gallium(II) sulfide (GaS), freestanding sheet / HSE06@PBE / electron affinity 3.47 eV
zinc oxide (ZnO), freestanding sheet / PBEsol / electron affinity 3.70 eV
ordered In0.5Ga0.5Se, freestanding sheet, biaxially strained in plane by +2% / PBE+D3(BJ) / electron affinity 4.13 eV
Lu1 S2 Se2 Ta1, freestanding sheet / r²SCAN (remark: doubtful) / electron affinity 5.86 eV
GeSe, sheet, +2% biaxial strain in its plane / LDA / electron affinity 3.69 eV
lead chloride (PbCl2), freestanding sheet / PBEsol / electron affinity 4.27 eV
boron nitride (BN), freestanding sheet, biaxially strained in plane by +1.5% / MS2 / electron affinity 0.99 eV
O1 Se2 Y2, freestanding sheet, cell parameters taken from Bi2OSe2 / r²SCAN / electron affinity 4.15 eV